{"formula": "AcFeN2", "sg": "P3121", "xc": "DFT (r2SCAN)", "net moment [μB/atom]": 0.0}